We ran MACE-MPA-0 (machine-learned potential) on Co<sub>2</sub>Sc<sub>3</sub>Ge<sub>3</sub> in Cmcm, #63 ((001)-plane biaxial strain: -1%) and found that its energy relative to the unstrained cell is 1.919 meV/atom and its mean in-plane stress, positive in tension is -1.904 GPa.

We ran PET-OMat-S (machine-learned potential) on Ru<sub>3</sub>MoZr<sub>2</sub>Si<sub>3</sub> in Amm2, #38 (uniaxial ε_[100] = +2%, ε<sub>⊥</sub> = 0) and found that its energy relative to the unstrained cell is 5.013 meV/atom and its uniaxial stress, positive in tension is 5.107 GPa.

When ZrCl<sub>3</sub> (zirconium trichloride) in P6<sub>3</sub>/mcm, #193 (under uniaxial strain of -0.75% in the [1-100] direction) is calculated with DFT (LDA), the energy relative to the unstrained cell is 0.103 meV/atom and the uniaxial stress, positive in tension is -0.235 GPa.

When Ta3Si in P42/n (-1.6% uniaxial strain along [001]) is calculated with PET-OMAD-S (machine-learned potential), the energy relative to the unstrained cell is 2.762 meV/atom and the uniaxial stress, positive in tension is -3.466 GPa.

When Al<sub>2</sub>LuLaO<sub>6</sub> in R32, #155 ((0001)-plane biaxial strain: +1.2%) is calculated with PET-MAD-S 1.6 (machine-learned potential), the energy relative to the unstrained cell is 4.321 meV/atom and the mean in-plane stress, positive in tension is 5.441 GPa.

We ran MACE-MPA-0 (machine-learned potential) on Zn<sub>3</sub>Cd<sub>3</sub>MgO<sub>7</sub> in Cm, #8 (under uniaxial strain of -1.6% in the [001] direction) and found that its energy relative to the unstrained cell is 1.416 meV/atom and its uniaxial stress, positive in tension is -1.985 GPa.

We ran PET-MAD-S 1.6+D3(BJ) (machine-learned potential) on GeSi4C7 in P-6 (+0.75% shear strain between [11-20] and [1-100]) and found that its energy relative to the unstrained cell is 0.457 meV/atom and its shear stress is 1.389 GPa.

When ordered Ba<sub>0.5</sub>Sr<sub>0.5</sub>TiO<sub>3</sub> in Fm-3m, #225 ((001) biaxial strain, ε<sub>∥</sub> = +1.5%, ε<sub>⊥</sub> = 0) is calculated with DFT-PBEsol, the energy relative to the unstrained cell is 6.964 meV/atom and the mean in-plane stress, positive in tension is 6.031 GPa.

We ran DFT-PBEsol on Cd<sub>3</sub>Se<sub>3</sub>O<sub>10</sub> in P2<sub>1</sub>, #4 ((010)-plane biaxial strain: -1.5%) and found that its energy relative to the unstrained cell is 2.095 meV/atom and its mean in-plane stress, positive in tension is -1.347 GPa.

When ordered SrHf<sub>0.5</sub>Ti<sub>0.5</sub>O<sub>3</sub> in I4/m, #87 ((001) biaxial strain, ε<sub>∥</sub> = +2.25%, ε<sub>⊥</sub> = 0) is calculated with MACE-MPA-0+D3(BJ) (machine-learned potential), the energy relative to the unstrained cell is 14.52 meV/atom and the mean in-plane stress, positive in tension is 7.633 GPa.

We ran GFN1-xTB (tight binding) on In6AlP5As2 in R3m (+3% biaxial strain in the (0001) plane) and found that its energy relative to the unstrained cell is 15.07 meV/atom and its mean in-plane stress, positive in tension is 3.031 GPa.

When NiCo<sub>3</sub>RuSi<sub>10</sub> in Imm2, #44 ((001)-plane biaxial strain: +3%) is calculated with SevenNet-l3i5 (machine-learned potential) (remark: doubtful: it relaxed to a cell whose proportions differ from the given one's by over 8%), the energy relative to the unstrained cell is 5.032 meV/atom and the mean in-plane stress, positive in tension is 1.672 GPa.

When Al3PAs2 in P3m1 (-2.4% biaxial strain in the (0001) plane) is calculated with DFT-PBEsol, the energy relative to the unstrained cell is 14.01 meV/atom and the mean in-plane stress, positive in tension is -4.309 GPa.

When ZnLi<sub>6</sub>O<sub>4</sub> in P4<sub>2</sub>/nmc, #137 ((001) biaxial strain, ε<sub>∥</sub> = +1.5%, ε<sub>⊥</sub> = 0) is calculated with DFT-PBE, the energy relative to the unstrained cell is 2.292 meV/atom and the mean in-plane stress, positive in tension is 3.125 GPa.

We ran PET-OMat-S (machine-learned potential) on CsBiF<sub>6</sub> (cesium hexafluorobismuthate) in R-3, #148 ((0001)-plane biaxial strain: -1%) and found that its energy relative to the unstrained cell is 0.279 meV/atom and its mean in-plane stress, positive in tension is -0.210 GPa.

We ran DFT-PBEsol on ordered Mg<sub>0.5</sub>Zn<sub>0.5</sub>O in R-3m, #166 (uniaxial ε_[11-20] = +1%, ε<sub>⊥</sub> = 0) and found that its energy relative to the unstrained cell is 0.777 meV/atom and its uniaxial stress, positive in tension is 2.992 GPa.